Computed values

Within rVV10, a nanosheet of GdSI (Pmmn, no. 59) (2L) is found to have a conduction band minimum below the vacuum level of 5.03 eV.
Within PET-OMAD-S (machine-learned potential), arsenic at the vanadium position in L10 VIr (1/16 substitution) (remark: doubtful) is found to have a substitution energy E$_{sub}$ of 0.88 eV.
the (10-10) YNi$_2$Ge surface (P6$_3$/mmc, no. 194) (t$_{film}$ = 10.5 Å) was studied in r2SCAN, where its E$_{vac}$ − E$_F$ equals 3.39 eV.
Within rVV10, Mo$_2$S$_3$Te (P2/m, no. 10) is found to have an effective mass of electrons of 0.70 mₑ.
TiIn$_3$Al$_4$N$_8$ (P3m1, no. 156) was studied in PET-OMat-S (machine-learned potential), where its Debye temperature Θ$_D$ from the average sound velocity equals 502.6 K.
Within r2SCAN, KLiZnTe2 (I-4m2) is found to have an effective mass of electrons of 0.20 mₑ.
the (100) Y$_2$Au$_2$Sn surface (P4$_2$/mnm, no. 136) (t$_{film}$ = 11.7 Å) was studied in HSE06, where its computed electronic band gap equals 0.00 eV.
Within HSE06, Pb substituting for Cd in CdCN2 (R-3m) (1 in 13) is found to have a computed largest energy gap near the Fermi level of 3.772 eV and a computed HOMO-LUMO gap of 3.772 eV.
Within PBEsol, the neutral bromine vacancy (site 1 of 3) in Rb$_3$Mn$_2$Br$_7$ (I4/mmm, no. 139) (24 atoms/cell) (remark: not the ground state) is found to have a maximum atom-resolved spin moment of 4.295 μ_B.
Within HSE12, the (111) Hf$_2$Rh$_6$C surface (Fm-3m, no. 225) (t$_{film}$ = 13.7 Å) is found to have an E$_{vac}$ − E$_F$ of 5.11 eV.
Within r2SCAN+rVV10, nickel at the tin position in alpha-SnS (Pnma, no. 62) (1/16 substitution) is found to have a M$_{tot}$ per cell of 2 μ_B and a maximum atom-resolved spin moment of 1.329 μ_B.
Ta$_3$VB$_4$ (Cm, no. 8) was studied in PBEsol, where its heat of formation equals -0.84 eV atom⁻¹.
Within PBEsol, CsKCd$_2$P$_2$ (P-3m1, no. 164) is found to have a Debye temperature Θ$_D$ from the average sound velocity of 234.6 K.
the (110) YHfIr$_2$ surface (P4/mmm, no. 123) (t$_{film}$ = 9.1 Å) was studied in HSE06, where its E$_{vac}$ − E$_F$ equals 3.93 eV.
Nickel at the nitrogen position in pyrite-type SiN$_2$ (1/32 substitution) was studied in HSE06, where its computed HOMO-LUMO gap equals 2.367 eV, its M$_{tot}$ per cell equals 1 μ_B and its maximum atom-resolved spin moment equals 0.441 μ_B.
Within HSE06, a slab model of the (101) surface of LaPdBi$_2$ (film thickness ~8 Å, plane indexed on the ordered lattice) is found to have an E$_{vac}$ − E$_F$ of 4.24 eV.
Within r2SCAN, the (110) Nb$_4$RhPt$_3$ surface (P4/mmm, no. 123) (t$_{film}$ = 7.9 Å) is found to have a surface energy γ of 2.59 J/m2.
Tantalum at the hafnium position in HfGeO$_4$ (C2/c, no. 15) (1/4 substitution) was studied in mBJ, where its M$_{tot}$ per cell equals 1 μ_B and its maximum atom-resolved spin moment equals 0.840 μ_B.
Within PBEsol, the (110) Mg$_3$PtPd surface (Cmcm, no. 63) (t$_{film}$ = 8.8 Å) is found to have an E$_{vac}$ − E$_F$ of 3.70 eV.
Within SCAN0, a neutral Po vacancy in ZnPo (F-43m) (32-atom cell) is found to have a computed largest energy gap near the Fermi level of 1.736 eV and a computed HOMO-LUMO gap of 1.736 eV.
Within LDA, BaCaPb (P4/nmm, no. 129) is found to have an atomic volume of 36.8 A^3/atom.
A neutral Si-on-Pt antisite (5-fold site) in Sc2Pt3CuSi4 (P-4m2) (40-atom cell, from the pure elements) was studied in r2SCAN, where its formation energy equals 2.36 eV.
Within r2SCAN, silicon at the nitrogen position (site 2 of 6) in In$_2$GaAl$_3$N$_6$ (Pm, no. 6) (8.33% Si-doped) is found to have a computed HOMO-LUMO gap of 0.000 eV.
Within DD-PBE0, the neutral rubidium vacancy in CsRbK$_2$OI$_2$ (I4mm, no. 107) (35 atoms/cell) is found to have a computed HOMO-LUMO gap of 2.648 eV, a M$_{tot}$ per cell of 1 μ_B and a maximum atom-resolved spin moment of 0.742 μ_B.
Zn substituting for Al in In3Al2P5 (C2/m) (1 in 6) was studied in PBEsol, where its N(E) within ~0.4 eV of E$_F$ equals 0.446 states/eV per atom.
Within r2SCAN, the (100) Sr$_3$AsBi surface (Pmmn, no. 59) (t$_{film}$ = 7.2 Å) is found to have a conduction band minimum below the vacuum level of 3.51 eV.
Hf$_6$MnAs$_2$ (P-62m, no. 189) was studied in r2SCAN, where its N(E) within ~0.4 eV of E$_F$ equals 0.618 states/eV per atom, its spin polarization near the Fermi level equals -0.39 % and its maximum atom-resolved spin moment equals 2.548 μ_B.
Within HSE06, nitrogen at the oxygen position (site 1 of 2) in FeSO$_4$F (C2/c, no. 15) (1/16 substitution) (remark: not the ground state) is found to have a computed largest energy gap near the Fermi level of 2.452 eV, a computed HOMO-LUMO gap of 2.452 eV, a M$_{tot}$ per cell of 19 μ_B and a maximum atom-resolved spin moment of 4.332 μ_B.
Within PBEsol, LaSc$_2$Ni (P4/mmm, no. 123) is found to have a N(E) within ~0.4 eV of E$_F$ of 1.146 states/eV per atom.
Within HSE06, LaFeAl$_4$ (Pmma, no. 51) (remark: doubtful: it includes the strain energy of another functional's geometry) is found to have a heat of formation of -0.26 eV atom⁻¹.
Within r2SCAN, hydrogen at the oxygen position in cubic perovskite SrSiO$_3$ (1/24 substitution) is found to have a substitution energy E$_{sub}$ of 5.85 eV.
Within PBEsol, Mn substituting for Cu (next to 10 Cu, 3 Ni and 1 Y) in YNi3Cu9 (P-1) (1 in 18) is found to have a N(E) within ~0.4 eV of E$_F$ of 0.541 states/eV per atom, a spin polarization near the Fermi level of -7.25 %, a M$_{tot}$ per cell of 3.919 μ_B and a maximum atom-resolved spin moment of 3.420 μ_B.